An O atom (bonded to 2 Ga and 2 Zn; 3.61 Å from the defect) at interstitial H (charge -1; as a hydroxyl; nearest metals Ga at 2.4 Å, Ga at 2.4 Å, Ga at 2.5 Å, In at 2.7 Å and In at 2.9 Å) in amorphous In-Ga-Zn oxide (In:Ga:Zn = 1:4:1) was studied in r2SCAN (remark: not checked against measurements; a learned potential made the glass; metals trap two of the electrons, and in HSE06 such forms are almost never as stable as charge +1; includes a lasting rearrangement of the glass; without the cell's charged background, about 0.2 eV higher per unit of positive charge; with the core hole its sign may differ), where its initial-state ΔBE(O 1s) vs. the O mean in the defect-free film equals 0.41 eV and its initial-state O 1s core-level binding energy shift relative to the same atom in the defect-free structure equals 0.12 eV.
Within r2SCAN, an O atom (bonded to 1 Ga and 3 Zn; 3.73 Å from the defect) at an O vacancy (charge +2; the missing O was bonded to 2 In, 1 Ga and 1 Zn; nearest metals Ga at 2.0 Å, In at 2.1 Å, In at 2.5 Å, Zn at 2.6 Å and Zn at 3.2 Å) in amorphous In-Ga-Zn oxide (In:Ga:Zn = 4:2:3) (remark: not checked against measurements; a learned potential made the glass; without the cell's charged background, about 0.2 eV higher per unit of positive charge; with the core hole its sign may differ) is found to have an initial-state ΔBE(O 1s) vs. the O mean in the defect-free film of 0.25 eV and an initial-state O 1s core-level binding energy shift relative to the same atom in the defect-free structure of 0.12 eV.
An O atom (bonded to 3 Ga; 3.84 Å from the defect) at an O vacancy (charge 0; the missing O was bonded to 3 Ga; nearest metals Ga at 1.5 Å, Ga at 1.7 Å, Ga at 2.2 Å, Ga at 3.3 Å and Ga at 3.5 Å) in Ga2O3 (amorphous) was studied in r2SCAN (remark: not checked against measurements; a learned potential made the glass; with the core hole its sign may differ), where its initial-state ΔBE(O 1s) vs. the O mean in the defect-free film equals -0.23 eV and its initial-state O 1s core-level binding energy shift relative to the same atom in the defect-free structure equals 0.04 eV.
Within r2SCAN, an O atom (bonded to 2 In and 2 Ga; 3.94 Å from the defect) at interstitial H (charge -1; as a hydroxyl; nearest metals In at 2.4 Å, Ga at 2.5 Å, In at 2.5 Å, In at 2.7 Å and Ga at 3.0 Å) in amorphous indium-gallium oxide (1:1 In:Ga) (remark: not checked against measurements; a learned potential made the glass; metals trap two of the electrons, and in HSE06 such forms are almost never as stable as charge +1; includes a lasting rearrangement of the glass; without the cell's charged background, about 0.2 eV higher per unit of positive charge; with the core hole its sign may differ) is found to have an initial-state ΔBE(O 1s) vs. the O mean in the defect-free film of -0.06 eV and an initial-state O 1s core-level binding energy shift relative to the same atom in the defect-free structure of -0.02 eV.
An O atom (bonded to 3 In and 1 Zn; 2.92 Å from the defect) at interstitial H (charge -1; as H on metal; nearest metals In at 1.8 Å, In at 2.1 Å, Zn at 2.9 Å, In at 3.4 Å and In at 3.5 Å) in amorphous InGaZnO4 of low density (5.53 g/cm³) was studied in r2SCAN (remark: not checked against measurements; a learned potential made the glass; usually not the lowest form at this charge; without the cell's charged background, about 0.2 eV higher per unit of positive charge; with the core hole its sign may differ), where its initial-state ΔBE(O 1s) vs. the O mean in the defect-free film equals 0.27 eV and its initial-state O 1s core-level binding energy shift relative to the same atom in the defect-free structure equals -0.13 eV.
Within r2SCAN, an O atom (bonded to 1 In, 1 Ga and 1 Zn; 1.64 Å from the defect) at interstitial H (charge +1; as a hydroxyl; nearest metals Ga at 2.4 Å, In at 2.6 Å, In at 2.6 Å, Zn at 2.7 Å and In at 2.8 Å) in amorphous In-Ga-Zn oxide (In:Ga:Zn = 3:1:2) (remark: not checked against measurements; a learned potential made the glass; without the cell's charged background, about 0.2 eV higher per unit of positive charge; with the core hole its sign may differ) is found to have an initial-state ΔBE(O 1s) vs. the O mean in the defect-free film of 0.47 eV and an initial-state O 1s core-level binding energy shift relative to the same atom in the defect-free structure of 0.57 eV.
An O atom (bonded to 2 Ga and 1 Zn; 2.68 Å from the defect) at interstitial H (charge -1; as H on metal; nearest metals Ga at 1.6 Å, Zn at 2.1 Å, Ga at 2.6 Å, Zn at 2.7 Å and Ga at 3.1 Å) in amorphous 1:1:2 indium-gallium-zinc oxide was studied in r2SCAN (remark: not checked against measurements; a learned potential made the glass; usually not the lowest form at this charge; without the cell's charged background, about 0.2 eV higher per unit of positive charge; with the core hole its sign may differ), where its initial-state ΔBE(O 1s) vs. the O mean in the defect-free film equals -0.01 eV and its initial-state O 1s core-level binding energy shift relative to the same atom in the defect-free structure equals -0.22 eV.
Within r2SCAN, an O atom (bonded to 3 In and 1 Zn; 3.80 Å from the defect) at an O vacancy holding one H (charge +1; as H on metal; the missing O was bonded to 3 In and 1 Zn; nearest metals Zn at 1.9 Å, In at 2.1 Å, In at 2.2 Å, In at 2.4 Å and In at 3.6 Å) in amorphous In-Ga-Zn oxide (In:Ga:Zn = 4:1:1) (remark: not checked against measurements; a learned potential made the glass; without the cell's charged background, about 0.2 eV higher per unit of positive charge; with the core hole its sign may differ) is found to have an initial-state ΔBE(O 1s) vs. the O mean in the defect-free film of 0.33 eV and an initial-state O 1s core-level binding energy shift relative to the same atom in the defect-free structure of -0.10 eV.
Within r2SCAN, an O atom (bonded to 4 In; 3.93 Å from the defect) at interstitial H (charge -1; as a hydroxyl; nearest metals In at 2.6 Å, In at 2.7 Å, In at 2.8 Å, In at 2.9 Å and In at 3.1 Å) in amorphous In-Ga oxide (In:Ga = 3:1) (remark: not checked against measurements; a learned potential made the glass; it may ionize in a larger cell; metals trap two of the electrons, and in HSE06 such forms are almost never as stable as charge +1; without the cell's charged background, about 0.2 eV higher per unit of positive charge; with the core hole its sign may differ) is found to have an initial-state ΔBE(O 1s) vs. the O mean in the defect-free film of 0.01 eV and an initial-state O 1s core-level binding energy shift relative to the same atom in the defect-free structure of 0.02 eV.
An O atom (bonded to 3 Ga; 3.85 Å from the defect) at interstitial H (charge -1; as a hydroxyl; nearest metals Ga at 2.3 Å, Ga at 2.4 Å, In at 2.6 Å, Ga at 2.8 Å and Ga at 3.0 Å) in amorphous indium-gallium oxide (1:5 In:Ga) was studied in r2SCAN (remark: not checked against measurements; a learned potential made the glass; metals trap two of the electrons, and in HSE06 such forms are almost never as stable as charge +1; without the cell's charged background, about 0.2 eV higher per unit of positive charge; with the core hole its sign may differ), where its initial-state ΔBE(O 1s) vs. the O mean in the defect-free film equals -0.43 eV and its initial-state O 1s core-level binding energy shift relative to the same atom in the defect-free structure equals -0.54 eV.
An O atom (bonded to 2 In and 1 Ga; 3.17 Å from the defect) at an O vacancy holding one H (charge -1; as H on metal; the missing O was bonded to 2 In and 1 Ga; nearest metals In at 1.4 Å, In at 1.9 Å, Ga at 2.2 Å, In at 3.4 Å and In at 3.4 Å) in amorphous indium-gallium oxide (2:1 In:Ga) was studied in r2SCAN (remark: not checked against measurements; a learned potential made the glass; metals trap two of the electrons, and in HSE06 such forms are almost never as stable as charge +1; without the cell's charged background, about 0.2 eV higher per unit of positive charge; with the core hole its sign may differ), where its initial-state ΔBE(O 1s) vs. the O mean in the defect-free film equals -0.51 eV and its initial-state O 1s core-level binding energy shift relative to the same atom in the defect-free structure equals -0.15 eV.
An O atom (bonded to 3 In; 3.28 Å from the defect) at an O vacancy (charge 0; the missing O was bonded to 4 In; nearest metals In at 1.6 Å, In at 2.1 Å, In at 2.1 Å and In at 2.7 Å) in In2O3 (amorphous) was studied in r2SCAN (remark: not checked against measurements; a learned potential made the glass; it may ionize in a larger cell; with the core hole its sign may differ), where its initial-state ΔBE(O 1s) vs. the O mean in the defect-free film equals -0.52 eV and its initial-state O 1s core-level binding energy shift relative to the same atom in the defect-free structure equals -0.07 eV.
An O atom (bonded to 1 Ga and 2 Zn; 2.40 Å from the defect) at interstitial H (charge -1; as a hydroxyl; nearest metals Zn at 2.4 Å, Zn at 2.4 Å, Zn at 2.4 Å, Ga at 2.9 Å and Zn at 2.9 Å) in amorphous gallium-zinc oxide (1:5 Ga:Zn) was studied in r2SCAN (remark: not checked against measurements; a learned potential made the glass; metals trap two of the electrons, and in HSE06 such forms are almost never as stable as charge +1; without the cell's charged background, about 0.2 eV higher per unit of positive charge; with the core hole its sign may differ), where its initial-state ΔBE(O 1s) vs. the O mean in the defect-free film equals -0.12 eV and its initial-state O 1s core-level binding energy shift relative to the same atom in the defect-free structure equals 0.05 eV.
An O atom (bonded to 2 Ga and 1 Zn; 2.71 Å from the defect) at an O vacancy (charge 0; the missing O was bonded to 2 Ga and 2 Zn; nearest metals Ga at 1.5 Å, Ga at 1.7 Å, Zn at 2.5 Å, Zn at 2.6 Å and Ga at 3.3 Å) in amorphous gallium-zinc oxide (5:1 Ga:Zn) was studied in r2SCAN (remark: not checked against measurements; a learned potential made the glass; with the core hole its sign may differ), where its initial-state ΔBE(O 1s) vs. the O mean in the defect-free film equals -0.07 eV and its initial-state O 1s core-level binding energy shift relative to the same atom in the defect-free structure equals 0.01 eV.
An O atom (bonded to 1 Ga and 3 Zn; 3.87 Å from the defect) at an O vacancy holding two H (charge +2; as one H on metal and a hydroxyl; the missing O was bonded to 3 Ga; nearest metals Ga at 1.6 Å, Ga at 2.0 Å, Ga at 2.7 Å, Ga at 3.4 Å and Ga at 3.4 Å) in amorphous gallium-zinc oxide (2:1 Ga:Zn) was studied in r2SCAN (remark: not checked against measurements; a learned potential made the glass; includes a lasting rearrangement of the glass; without the cell's charged background, about 0.2 eV higher per unit of positive charge; with the core hole its sign may differ), where its initial-state ΔBE(O 1s) vs. the O mean in the defect-free film equals 0.35 eV and its initial-state O 1s core-level binding energy shift relative to the same atom in the defect-free structure equals 0.00 eV.
An O atom (bonded to 2 Ga and 2 Zn; 2.79 Å from the defect) at an O vacancy holding one H (charge -1; as H on metal; the missing O was bonded to 3 Ga; nearest metals Ga at 1.8 Å, Ga at 1.9 Å, Ga at 2.3 Å, Zn at 3.1 Å and Zn at 3.2 Å) in amorphous Ga-Zn oxide (Ga:Zn = 1:1) was studied in r2SCAN (remark: not checked against measurements; a learned potential made the glass; metals trap two of the electrons, and in HSE06 such forms are almost never as stable as charge +1; without the cell's charged background, about 0.2 eV higher per unit of positive charge; with the core hole its sign may differ), where its initial-state ΔBE(O 1s) vs. the O mean in the defect-free film equals 0.44 eV and its initial-state O 1s core-level binding energy shift relative to the same atom in the defect-free structure equals -0.27 eV.
Within PBEsol on HSE06 geometries, the model's only O atom bonded to two In, one Hf and one Zn in the amorphous InGaZnO4 in a stack of amorphous HfO2 on amorphous InGaZnO4 (remark: atoms' shifts narrowly missed their lab check; one small model of the interface) is found to have an O 1s initial-state CLS with respect to the average line position in the a-InGaZnO4 interior of -0.30 eV.
Within r2SCAN, an O atom (neighbours Zn at 1.96 Å (which has 4 O), Zn at 2.02 Å (4 O), In at 2.09 Å (4 O), Zn at 2.10 Å (4 O); 2.3 Å from the defect) at an O vacancy (charge 0; the missing O was bonded to 2 In and 2 Zn; nearest metals Zn at 2.1 Å, In at 2.3 Å, Zn at 2.3 Å, In at 2.5 Å and Zn at 2.9 Å) in amorphous 5:1:6 indium-gallium-zinc oxide (remark: not checked against measurements; a learned potential made the glass; it may ionize in a larger cell; with the core hole its sign may differ) is found to have an initial-state ΔBE(O 1s) vs. the O mean in the defect-free film of 0.48 eV and an initial-state O 1s core-level binding energy shift relative to the same atom in the defect-free structure of 0.75 eV.
Within r2SCAN, an O atom (of a hydroxyl; neighbours In at 2.18 Å (which has 5 O), In at 2.30 Å (6 O), In at 2.63 Å (6 O); H at 0.978 Å; 0.98 Å from the defect) at interstitial H (charge +1; as a hydroxyl; nearest metals Zn at 2.7 Å, In at 2.7 Å, In at 2.9 Å, Zn at 3.0 Å and In at 3.2 Å) in amorphous In-Zn oxide (In:Zn = 2:1) (remark: not checked against measurements; a learned potential made the glass; without the cell's charged background, about 0.2 eV higher per unit of positive charge; with the core hole its sign may differ) is found to have an initial-state ΔBE(O 1s) vs. the O mean in the defect-free film of 0.69 eV and an initial-state O 1s core-level binding energy shift relative to the same atom in the defect-free structure of 0.93 eV.
An O atom (bonded to 2 In, 1 Ga and 1 Zn; 3.23 Å from the defect) at an O vacancy holding one H (charge -1; as H on metal; the missing O was bonded to 1 In, 1 Ga and 2 Zn; nearest metals Ga at 1.5 Å, In at 1.9 Å, Zn at 2.2 Å, In at 3.0 Å and In at 3.6 Å) in amorphous In-Ga-Zn oxide (In:Ga:Zn = 2:1:2) was studied in r2SCAN (remark: not checked against measurements; a learned potential made the glass; metals trap two of the electrons, and in HSE06 such forms are almost never as stable as charge +1; without the cell's charged background, about 0.2 eV higher per unit of positive charge; with the core hole its sign may differ), where its initial-state ΔBE(O 1s) vs. the O mean in the defect-free film equals 0.06 eV and its initial-state O 1s core-level binding energy shift relative to the same atom in the defect-free structure equals -0.32 eV.
Within r2SCAN, an O atom (bonded to 3 In and 1 Ga; 2.95 Å from the defect) at an O vacancy holding two H (charge +2; as one H on metal and a hydroxyl; the missing O was bonded to 4 In; nearest metals In at 2.0 Å, In at 2.3 Å, In at 2.4 Å, In at 2.7 Å and In at 3.6 Å) in amorphous 2:1:1 indium-gallium-zinc oxide (remark: not checked against measurements; a learned potential made the glass; without the cell's charged background, about 0.2 eV higher per unit of positive charge; with the core hole its sign may differ) is found to have an initial-state ΔBE(O 1s) vs. the O mean in the defect-free film of 0.41 eV and an initial-state O 1s core-level binding energy shift relative to the same atom in the defect-free structure of 0.18 eV.
Within r2SCAN, an O atom (bonded to 3 Ga; 2.88 Å from the defect) at an O vacancy holding two H (charge 0; as two H on metals; the missing O was bonded to 1 In and 2 Ga; nearest metals Ga at 1.9 Å, In at 2.4 Å, In at 3.1 Å, Ga at 3.3 Å and Ga at 3.4 Å) in amorphous indium-gallium oxide (1:2 In:Ga) (remark: not checked against measurements; a learned potential made the glass; includes a lasting rearrangement of the glass; with the core hole its sign may differ) is found to have an initial-state ΔBE(O 1s) vs. the O mean in the defect-free film of 0.40 eV and an initial-state O 1s core-level binding energy shift relative to the same atom in the defect-free structure of 0.13 eV.
Within r2SCAN, an O atom (bonded to 2 Ga and 2 Zn; 2.52 Å from the defect) at interstitial H (charge -1; as H on metal; nearest metals Ga at 1.6 Å, Zn at 1.9 Å, Ga at 2.5 Å, Zn at 3.2 Å and Zn at 3.5 Å) in amorphous 1:3:6 indium-gallium-zinc oxide (remark: not checked against measurements; a learned potential made the glass; usually not the lowest form at this charge; without the cell's charged background, about 0.2 eV higher per unit of positive charge; with the core hole its sign may differ) is found to have an initial-state ΔBE(O 1s) vs. the O mean in the defect-free film of -0.07 eV and an initial-state O 1s core-level binding energy shift relative to the same atom in the defect-free structure of -0.60 eV.
An O atom (bonded to 2 In, 1 Ga and 1 Zn; 3.28 Å from the defect) at interstitial H (charge -1; as a hydroxyl; nearest metals Ga at 2.3 Å, In at 2.5 Å, In at 2.7 Å, In at 2.9 Å and Zn at 3.2 Å) in amorphous 2:2:1 indium-gallium-zinc oxide was studied in r2SCAN (remark: not checked against measurements; a learned potential made the glass; metals trap two of the electrons, and in HSE06 such forms are almost never as stable as charge +1; without the cell's charged background, about 0.2 eV higher per unit of positive charge; with the core hole its sign may differ), where its initial-state ΔBE(O 1s) vs. the O mean in the defect-free film equals 0.06 eV and its initial-state O 1s core-level binding energy shift relative to the same atom in the defect-free structure equals -0.29 eV.